Calculated properties

Task: estimate the PET-MAD-S 1.6 (machine-learned potential) result for orthorhombic GePdS (space group #29).
Answer: modulus of rigidity (Hill average) 56.88 GPa, aggregate Young's modulus Y (VRH) 146.5 GPa, polycrystalline Poisson's ratio ν (Hill average) 0.288, polycrystalline P-wave velocity 5.320 km s⁻¹, vt (polycrystal) 2.905 km s⁻¹ and elastic Debye temperature θD 372.7 K